Task: estimate the r²SCAN, averaged at 300 K result for Cu2 Rb2 Sn1 Te4 (Fmm2, No. 42).
Answer: mean hole mass 0.837 mₑ

Q: What does r²SCAN+rVV10, averaged at 300 K give for Pd1 Rb2 S2 (Immm, No. 71)?
A: The mean hole mass is 1.50 mₑ.

Task: estimate the a calculation of effective masses (r²SCAN on HSE06's structure, without spin-orbit coupling) result for ZnAl2Se4 (I-4).
Answer: mean hole mass 1.23 mₑ, density-of-states mass of the electrons 0.22 mₑ, electron mass in the lightest direction 0.20 mₑ, electron mass in the heaviest direction 0.31 mₑ, electrons' distance to the next band at their edge 0.46 eV and density-of-states mass of the holes 6.14 mₑ

Task: estimate the r²SCAN+rVV10, averaged at 300 K result for KSb (P21/c).
Answer: mean hole mass 2.06 mₑ

Q: What does a calculation of effective masses (r²SCAN on HSE06's structure, without spin-orbit coupling) give for Li2PO2N (Cmc21)?
A: The mean hole mass is 11.13 mₑ, the density-of-states mass of the electrons is 0.59 mₑ, the electron mass in the lightest direction is 0.57 mₑ, the electron mass in the heaviest direction is 0.64 mₑ, the electrons' distance to the next band at their edge is 1.11 eV and the density-of-states mass of the holes is 15.14 mₑ.

Task: estimate the r²SCAN+D4, averaged at 300 K result for Cd1 S4 Sb2 (C2/m, No. 12).
Answer: mean hole mass 1.22 mₑ

Q: What does r²SCAN, averaged at 300 K give for yttrium oxycyanamide (P-3m1, No. 164)?
A: The mean hole mass is 3.11 mₑ.

Task: estimate the r²SCAN, averaged at 300 K result for O6 Sn2 Ta1 Y1 (Fm-3m, No. 225).
Answer: mean hole mass 0.49 mₑ

Task: estimate the r²SCAN+rVV10, averaged at 300 K result for zinc phosphorus triselenide (P-31m, No. 162).
Answer: mean hole mass 0.56 mₑ

Q: What does r²SCAN+rVV10, averaged at 300 K give for As4 Fe1 Ga3 (P-4m2, No. 115)?
A: The mean hole mass is 1.12 mₑ.

Task: estimate the r²SCAN+rVV10, averaged at 300 K result for Ga1 P1 S3 Se1 (P2_1/c, No. 14).
Answer: mean hole mass 2.16 mₑ

Task: estimate the a calculation of effective masses (r²SCAN on HSE06's structure, without spin-orbit coupling) result for zinc blende copper(I) chloride.
Answer: mean hole mass 1.92 mₑ, density-of-states mass of the electrons 0.28 mₑ, electron mass in the lightest direction 0.29 mₑ, electron mass in the heaviest direction 0.29 mₑ, electrons' distance to the next band at their edge 5.00 eV and density-of-states mass of the holes 4.99 mₑ
As measured, it has a hole mass of 1.8 m_e (single crystal) and an electron mass of 0.43 m_e.

Q: What does r²SCAN+D4, averaged at 300 K give for 3R-Lu2CCl2?
A: The mean hole mass is 2.46 mₑ.

Q: What does r²SCAN+rVV10, averaged at 300 K give for Br6 Pb1 Rb2 Sn1 (Fm-3m, No. 225)?
A: The mean hole mass is 0.11 mₑ.

Task: estimate the r²SCAN, averaged at 300 K result for CaY2Te2Br4 (C2/m).
Answer: mean hole mass 0.78 mₑ

Task: estimate the r²SCAN, averaged at 300 K result for InBr (Cmcm).
Answer: mean hole mass 0.31 mₑ